- bare AlN(10-10), reaction Ga(CH3)3(g) → Ga(CH3)2* + CH3* (dissociative adsorption; Ga(CH3)2 goes to the N atom and CH3 to the Al atom) at two top atoms that face each other across a trough (bare Al and bare N), 1.23 nm² surface cell: r2SCAN+rVV10 (remark: this method missed its lab check on barriers; a higher saddle may lie on the way; the saddle covers only a later part of the step; the saddle covers only part of the step; the saddle may be that of another motion) backward reaction barrier 0.50 eV
- amorphous indium zinc oxide with an atomic In:Zn ratio of 1:2, In atom (bonded to 5 O and 1 H; to 6 O without the defect; 2.37 Å from the defect) at an O vacancy with one H 2.5 Å away (charge -1; as H on metal; the missing O was bonded to 1 In and 3 Zn; the metals nearest to the vacant site are In at 1.6 Å, Zn at 1.8 Å, Zn at 1.8 Å, Zn at 2.1 Å and In at 3.4 Å): r2SCAN meta-GGA (remark: not checked against measurements; a learned potential made the glass; it may ionize in a larger cell; metals trap two of the electrons, and in HSE06 such forms are almost never as stable as charge +1; without the cell's charged background, about 0.2 eV higher per unit of positive charge; with the core hole its sign may differ) initial-state In 1s core-level binding energy shift relative to the In average in the defect-free film 0.24 eV, initial-state In 1s core-level binding energy shift relative to the same atom in the defect-free structure -0.21 eV
- m-hafnia, substitutional C impurity at the O site complexed with a substitutional Sn impurity at the Hf site, O site type: 3 × Hf at mean 2.08 Å, spin polarization 2 μB at q = 0 and 1 μB at q = -1, metastable minimum used for q = -1: HSE06 hybrid DFT (remark: one charge is never the lowest (negative U); the spin is unsure; the host also self-traps holes; such energies were too low in their lab check) vertical PL energy, valence band hole captured by the defect at q = -1 2.13 eV, vertical excitation energy from the VBM to the defect level, initial charge state 0 4.22 eV
- O(2×1)/W(110) with threefold-hollow adsorption at θ_O = 0.5, surface W atom (bonded to O and 10 W, and to Cl of the adsorbate; 1.1 Å below the adsorbate-free surface's top heavy atom; one of 2 alike) beside the adsorbed product of the step MoO2Cl2 → MoO2Cl* + Cl*, adsorbed at a surface density of 0.88 × 10¹⁴ per cm²: r2SCAN on r2SCAN+rVV10 geometries (remark: the product may have lower forms) W Bader charge (ground state) 0.43 e, Bader charge on W in the core-hole state, including the charge of the hole -0.12 e
- magnesium fluoride in P42/mnm, no. 136, rutile type, shear system (110)[001], other stress components held at zero: r2SCAN meta-GGA relative change in shear-plane spacing at 21% shear strain 2.1 %, relative change in shear-plane spacing at 24.5% shear strain 3.0 %, relative change in shear-plane spacing at 28% shear strain 4.1 %
- borosilicate glass (BSG) with 4 B atoms per 15 Si atoms (Si30B8O72 cell), one N2 molecule, lowest-energy site in one cell, centered 3.22 Å from the nearest atom of the pristine glass, shortest contact N–O 3.06 Å: PBE0-D3(BJ) on r2SCAN+rVV10 geometries (remark: not checked against measurements; the glass is a bond-switching model) insertion energy (from the gas phase, negative when bound) -0.30 eV
- Os2Al3 in I4/mmm, no. 139, freestanding [100]-oriented nanowire, 1.06 nm in diameter,, modeled as a periodic Al12Os8 cell of 20 atoms: RPBE on rescaled r2SCAN geometries (remark: not checked against measurements) formation energy per atom relative to the parent bulk crystal at 0 K 0.750 eV per atom, energy relative to bulk, normalised to the nominal surface area (T = 0 K) 2.27 J/m2
- reaction RuF* → Ru* + F* on Ru/Si-terminated CsCl-type RuSi(110) precovered with 14.4 Ru per nm², surface cell area 0.97 nm²: optB88-vdW//rev-vdW-DF2 (remark: the same calculation in rev-vdW-DF2 missed its lab check on clean surfaces' barriers; the surface itself rearranges; the program warned about an electronic state) activation energy from the adsorbed reactant 0.70 eV, transition-state energy relative to the separately adsorbed products 0.77 eV, transition-state energy relative to that on the clean surface, both referenced to the gas phase -1.94 eV